First-principles data

| Crystal | Case | Theory | Remark | Result |
|---|---|---|---|---|
| bare TiN(100) | reaction MoCp2H2 → MoH2(C5H5)* + C5H5* (MoCp2H2 = bis(cyclopentadienyl)dihydridomolybdenum), 1.16 nm² cell, gas at 10 Pa | transition-state theory on optB88-vdW//r²SCAN+rVV10 | r2SCAN+rVV10 missed its lab check on sticking probabilities; a higher saddle may lie on the way; crowded by its periodic images; the adsorbed molecule has a nearly broken bond | Arrhenius Ea of the reaction from the adsorbed state at 250 °C 0.09 eV; log10 k_fwd (k_fwd in s⁻¹, adsorbed reactant) at 250 °C 12.3; log10 of forward reaction events per site per second at 250 °C, disregarding the reverse reaction 4.2 |
| amorphous HfO2 with 6.7 OH per nm² | reaction O-H* + MoO2Cl2 → O-MoO2Cl* + HCl at a full inhibitor layer of aniline (bound by aniline + OH* → C6H6N* + H2O; 4.2 per nm²), less one molecule per cell,, 1.19 nm² cell, gas at 10 Pa | transition-state theory on r²SCAN+rVV10 | not checked against measurements; a higher saddle may lie on the way; one patch of a glass that a learned potential made; with estimated vibrations | Arrhenius Ea of the reaction from the adsorbed state at 400 °C 1.27 eV; log10 of the prefactor of the reaction from the adsorbed state in s⁻¹ at 400 °C 13.2; log10 k_fwd (k_fwd in s⁻¹, adsorbed reactant) at 400 °C 3.7; log10 of the reactive sticking probability at 400 °C -5.0 |
| dried amorphous SiO2 with 1.4 × 10¹⁴ free OH/cm² and strained, exposed surface Si | reaction BCl3 → BCl2* + Cl*, cell footprint 1.45 nm², gas pressure set to 10 Pa | transition-state theory on r²SCAN+rVV10 | this method missed its lab check on sticking probabilities; one patch of a glass that a learned potential made; the slab has a lower form | Arrhenius Ea of the reaction from the adsorbed state at 250 °C 0.31 eV; log10 of the prefactor of the reaction from the adsorbed state in s⁻¹ at 250 °C 13.0; log10 k_fwd (k_fwd in s⁻¹, adsorbed reactant) at 250 °C 10.0; lg(k_rev/s⁻¹), T = 250 °C -3.5; log10 of forward reaction events per site per second at 250 °C, disregarding the reverse reaction 2.2 |
| a-Si3N4 surface bearing 4.3 NH2 groups and 4.3 NH groups per nm² | reaction N-H* + Ru(EtCp)2 → N-Ru(EtCp)* + EtCpH (Ru(EtCp)2 = bis(ethylcyclopentadienyl)ruthenium) at a full inhibitor layer of 1,2,4-triazole (bound by triazole + NH2* → C2H2N3* + NH3; 3.4 per nm²), less one molecule per cell,, cell footprint 1.16 nm², gas pressure set to 10 Pa | transition-state theory on r²SCAN+rVV10 | not checked against measurements; its edge-sharing tetrahedra may be unusually reactive; one patch of a glass that a learned potential made; the slab has a lower form; with estimated vibrations | Arrhenius Ea of the reaction from the adsorbed state at 250 °C 3.05 eV; log10 of the prefactor of the reaction from the adsorbed state in s⁻¹ at 250 °C 12.9; log10 k_fwd (k_fwd in s⁻¹, adsorbed reactant) at 250 °C -16.4; lg(k_rev/s⁻¹), T = 250 °C 5.3; Arrhenius activation energy for desorption of the gaseous product at 250 °C 0.77 eV; log10 of the attempt frequency for desorption of the volatile product in s⁻¹ at 250 °C 18.4 |